Mo(CH₃)Cl* dissociation to Mo(CH₃)* + Cl* at the (321) surface of molybdenum by rev-vdW-DF2 (remark: this method puts whole depositions too far uphill) => ΔE of reaction with adsorbates at infinite separation -0.30 eV
(111) surface of iridium carrying 8.8 O per nm² on the terrace, etch step *IrO + *O → IrO2(g) (the Ir is an adatom, and takes O from the terrace), cell area 1.02 nm² by rev-vdW-DF2//r²SCAN+rVV10 (remark: not checked against measurements; the open-shell product is less sure) => reaction energy including product desorption 2.05 eV
amorphous Al2O3 with 7.2 OH per nm², reaction Mo(CO)6 → Mo(CO)5* + CO at a full inhibitor layer of ethanol (bound by EtOH + OH* → C2H5O* + H2O; 5.4 per nm²), 1.11 nm² cell by HSE06-D3(BJ)//r²SCAN+rVV10 (remark: not checked against measurements; a surface atom is drawn up, over an unknown barrier; one patch of a glass that a learned potential made; the slab has a lower form) => reaction energy to the adsorbed products, relative to the separated reactants 1.92 eV, reaction energy including product desorption, relative to the separated reactants 2.01 eV
bare Ru(0001) slab, reaction Ti(NMe2)4 → Ti(NMe2)3* + NMe2* (Ti(NMe2)4 = tetrakis(dimethylamido)titanium) at a full inhibitor layer of (dimethylamino)trimethylsilane (bound by SiMe3(NMe2) → SiC5H14N* + ½ H2; 1.9 per nm²), supercell area of 1.57 nm² by rev-vdW-DF2//r²SCAN+rVV10 (remark: not checked against measurements; the inhibitors move aside, over an unknown barrier) => reaction energy to the adsorbed products, relative to the separated reactants 0.22 eV
reaction SiHCl₃(a) → SiCl₃(a) + H(a) on IrSi(011), Si termination, b < a < c axis convention by RPBE//rev-vdW-DF2 (remark: not checked against measurements) => ΔE of reaction with adsorbates at infinite separation -1.03 eV
CH₂CH* + O* -> C₂H₂* + OH* on W (110) by RPBE//rev-vdW-DF2 (remark: not checked against measurements) => ΔE of reaction with adsorbates at infinite separation -0.03 eV
low-k organosilicate glass (SiCOH) with a 1:3 CH3:Si ratio (Si₃₀C₁₀O₅₅H₃₀ supercell), reaction Si-O + HCl → Si-Cl + H-O of one molecule with one Si-O bond, one bond selected for low ETS, r = 1.62 Å, CN(attacked Si) = 4 O, CN(leaving O) = 2 Si, θ(Si–O–Si) = 122° by r²SCAN+rVV10 (remark: this method missed its lab check on reaction energies; the glass is a bond-switching model) => overall reaction energy from the free gas molecule and guest-free glass to the product (negative if downhill) 0.21 eV
cyclo[C(CHCH₂)CHCHCHCH](ads) + O(ads) → cyclo[C(CHCH)CHCHCHCH](ads) + OH(ads) on Rh(111) by rev-vdW-DF2 (remark: not checked against measurements) => ΔE of reaction with adsorbates at infinite separation 0.29 eV
CH₃CCH* dissociation to CH₃CC* + H* at the (111) surface of nickel by r²SCAN+rVV10//rev-vdW-DF2 (remark: not checked against measurements) => ΔE of reaction with adsorbates at infinite separation 0.25 eV
the reaction AlH3Cl* + Cu* → AlH2Cl* + CuH* on Al-terminated θ-CuAl2(001) by r²SCAN+rVV10//rev-vdW-DF2 (remark: this method puts whole depositions too far uphill; the surface itself rearranges) => ΔE of reaction with adsorbates at infinite separation 0.20 eV
a-Si₃N₄ surface bearing 4.3 NH₂ groups and 4.3 NH groups per nm², reaction [CHO2]* + MoCl5 → Cl* + [CHO2]MoCl4 at a full inhibitor layer of HCOOH (bound by HCOOH + NH2* → CHO2* + NH3; 4.3 per nm²), less one molecule per cell,, supercell area of 1.16 nm² by r²SCAN+rVV10 (remark: not checked against measurements; its edge-sharing tetrahedra may be unusually reactive; one patch of a glass that a learned potential made; the separated products may be too high; the slab has a lower form) => reaction energy including product desorption, relative to the separated reactants 0.13 eV
elementary step MoOCl₄* + H* → MoOCl₃* + HCl* on β-Mo₂N(001) with mixed Mo/N termination by optB88-vdW//rev-vdW-DF2 (remark: this method puts whole depositions too far uphill) => ΔE of reaction with adsorbates at infinite separation 0.99 eV
the reaction cyclo[CH2CH2CH2CH2CH2CH2]* → cyclo[CH2CH2CH2CH2CH2CH]* + H* on Cu(111) by RPBE//rev-vdW-DF2 (remark: not checked against measurements) => ΔE of reaction with adsorbates at infinite separation 1.33 eV
dissociation of SiICH₃* into SiCH₃* and I* on Si-terminated hexagonal MoSi₂(10-11) by r²SCAN+rVV10//rev-vdW-DF2 (remark: not checked against measurements; the surface itself rearranges) => ΔE of reaction with adsorbates at infinite separation -0.71 eV
direct dissociation of CH* to adsorbed C and adsorbed H over Pt(111) by RPBE//rev-vdW-DF2 (remark: not checked against measurements) => ΔE of reaction with adsorbates at infinite separation 0.61 eV
the reaction Al(Me-amd)(C2H5)2* → Al(C2H5)2* + Me-amd* on Al-terminated RuAl(100), Me-amd: N,N'-dimethylacetamidinate by optB88-vdW//rev-vdW-DF2 (remark: this method puts whole depositions too far uphill) => ΔE of reaction with adsorbates at infinite separation 0.12 eV